First-principles data

- FePTe [No. 14]: DFT (PBEsol) Debye temperature from elastic constants 513.1 K
- B<sub>4</sub>NP<sub>2</sub>As [No. 6]: PET-OMAD-S (machine-learned potential) Debye temperature from elastic constants 900.9 K
- Fe<sub>2</sub>Mn [No. 63]: DFT (LDA) Debye temperature from elastic constants 675.4 K
- LuI3O9 [P21/c]: DFT (r2SCAN) Debye temperature from elastic constants 275.0 K